Calculated properties

According to LAK on r2SCAN geometries, an O atom (neighbours Zn at 1.97 Å (which has 5 O), In at 2.17 Å (4 O), In at 2.17 Å (5 O), In at 2.21 Å (5 O); 3.07 Å from the defect) at an O vacancy (charge +1; the missing O was bonded to 2 In, 1 Ga and 1 Zn; nearest metals In at 2.1 Å, In at 2.2 Å, Ga at 2.4 Å, Zn at 2.5 Å and In at 3.2 Å) in amorphous InGaZnO4 (remark: not checked against measurements; a learned potential made the glass; this form is never the stable one in HSE06) has a ¹⁷O a_iso of -81.0 MHz, a principal ¹⁷O hyperfine coupling constant of smallest magnitude of -68.0 MHz, a ¹⁷O hyperfine coupling Ayy (intermediate-magnitude principal value) of -68.0 MHz and a ¹⁷O hyperfine principal value (largest in magnitude) of -108 MHz.

According to rev-vdW-DF2, H₂ on Si-terminated Mo₃Si(110) (remark: this method missed its lab check) has a binding energy to the surface (negative if bound) of -0.38 eV.

According to r2SCAN+rVV10, adsorbed H₂ on clean Cu₂O(111) (associative (non-dissociative) adsorption at 0.81 nm⁻²) (remark: distant slab atoms move, so it may depend on the cell's size; the surface is metastable, as it has a lower form) has an E_def,surf of 0.22 eV, an adsorbate deformation energy of 0.09 eV, an E_int between the deformed adsorbate and surface of -0.74 eV, a nonlocal vdW term of the adsorption energy of -0.05 eV, a zero-point vibrational energy difference upon adsorption of 0.13 eV and a harmonic wavenumber of the highest-frequency adsorbate mode of 3291 cm^-1.

At the rev-vdW-DF2 level, the reaction CHNH2* → CNH2* + H* on Al/Ni-terminated NiAl(110) (remark: this method missed its lab check) shows a reaction barrier measured from the adsorbed reactant of 0.91 eV.

At the non-spin-polarized r2SCAN+rVV10//rev-vdW-DF2 in VASP level, the reaction CNH* → NH* + C* on Al3Sc(111) (remark: the same calculation in rev-vdW-DF2 missed its lab check; these minima needn't be the lowest) shows an ETS − E_min, with min the local minimum just before the transition state of 0.283 eV and an ETS − E(local minimum just after the TS) of 1.124 eV.

At the r2SCAN+rVV10 level, the etch step (*Si)2(*SiF)SiF + HF(g) → (*Si)2SiF2 + *SiHF (HF breaking the Si-Si dimer bond) on Si(100)-(2×1), with one F on each dimer atom (1.18 nm² cell) shows a new Si–F bond length in the product of 1.59 angstrom and a new Si–H bond length in the product of 1.48 angstrom.

According to r2SCAN+rVV10//rev-vdW-DF2, Ti(cyclo[CCHCHCHCHCH]) adsorbed on Si-terminated TiSi(210) (axes b < c < a) (remark: the same calculation in rev-vdW-DF2 missed its lab check) has a formation energy relative to Ti(s), CH₄(g) and H₂(g) of 6.10 eV.

According to DFT (r2SCAN), V2GeC in P63/mmc (r2SCAN structure) has an average Fermi velocity of 4.05 ×10⁵ m/s.

At the a collision-limit estimate on PBE0-D3(BJ) level, the gas-phase reaction PMe2(SiMe3) → PMe2 + SiMe3 (remark: not checked against measurements) shows a common logarithm of an upper bound on the high-pressure-limit rate constant in s⁻¹ at 200 °C of -12.7, a common logarithm of an upper bound on the high-pressure-limit rate constant in s⁻¹ at 300 °C of -7.2 and a common logarithm of an upper bound on the high-pressure-limit rate constant in s⁻¹ at 400 °C of -3.3.

At the r2SCAN + T-matrix and Boltzmann transport level, an Al interstitial defect in β-Si₃N₄ (charge state +3, free-carrier scattering neglected, defect concentration 1 × 10²⁰ cm⁻³, directionally averaged) (remark: this method missed its lab check on dopants that give free carriers; the defect's scattering is probably a little low; this method makes the pure crystal's conductivity far too high) shows a lattice thermal conductivity κL at 200 K of 170 W/(m K), a lattice thermal conductivity κL at 400 K of 87.0 W/(m K) and a lattice thermal conductivity κL at 600 K of 59.1 W/(m K).

According to r2SCAN+rVV10, Hf₀.₅Zr₀.₅O₂ (Pca2₁) doped with Ce at 6.25% of the cation sublattice ((001)-oriented film at 0% epitaxial strain, biaxial, one Hf₁₅Zr₁₅Ce₂O₆₄ special quasirandom structure, uniform switching through the Pbcm phase, oxygen ions passing through the cation planes) (remark: not checked against measurements) has an energy barrier to polarisation reversal, ΔEb of 148.6 meV per formula unit, an energy difference between the reversed and initial states at fixed dopant positions of 0.0 meV per formula unit and a half the switched polarization along c of 68.7 μC/cm2.

At the r2SCAN on HSE06 geometries level, a C-for-O substitution in alpha-Al₂O₃ (charge -1, spin 1/2, about C2 symmetry, nucleus: O with 4 Al at 1.84 to 1.99 Å, 2.79 Å from the atom with the most spin, mean of 2 alike) shows an oxygen-17 quadrupole coupling constant (QCC) of 2.86 MHz and a site spin magnetisation (Voronoi-cell integration) of 0.011 electrons.

At the DFT-PBEsol level, HfO₂:Ba (Pca2₁, 3.12% cation-site substitution, 1.56% of O sites vacant for charge balance) ((111) film, εxx = εyy = +3%, single SQS cell (Hf₃₁BaO₆₃)) (remark: not checked against measurements) shows a mean strain-clamped static permittivity, electronic plus ionic of 28.2, a static dielectric constant perpendicular to the film plane at constant strain of 24.8, an average high-frequency dielectric constant ε∞ of 5.08, an εa at fixed strain (static, long axis) of 22.7, an ε22^S (static) of 29.8 and a static dielectric tensor component ε33 at fixed strain, with 3 along the polar axis c of 31.9.

At the DFT (r2SCAN) level, the defect pair of silicon and off-center fluorine, each replacing one aluminum atom, in cubic Al in Fm-3m, no. 225 (separated by 4.48 Å, their lattice sites by 4.88 Å, 1 host atom adjacent to both, 3 Al around F, 108-site supercell) (remark: this method missed its lab check on indium's pairs in Cu and Ag; may include binding to the vacancy beside F) shows a binding energy of the complex (positive if association is favoured) of 0.017 eV.

According to one-shot HSE06 on r2SCAN+rVV10 orbitals and geometries, an unsupported (001) thin film of I41/amd anatase TiO₂ with a thickness of 6 metal-atom layers (2×2 in-plane cell, uptake of 6 H₂O per face per 57 Å²) (remark: the same calculation in r2SCAN+rVV10 missed its lab check) has a specific surface energy (mean of both faces, relative to the crystal and free H2O at 0 K) of -0.3 J/m^2 and an adsorption energy per H₂O relative to the bare film (negative if favorable) of -0.804 eV.

At the RPBE ΔSCF on r2SCAN+rVV10 geometries level, a C atom (in C3H9Si; bonded to 3 H and Si; one of 3 alike) of reacted SiHMe3 (split into C3H9Si (on O) and H (on Mo)) on Mo(110)-(2×1) with 0.5 ML of O in threefold hollow sites (adsorbate coverage of 0.89 per nm²) (remark: its lab check passed, but had no case like this; other products may be lower) shows an EB(C 1s) (EF = 0, calibrated to one experimental line) of 284.21 eV.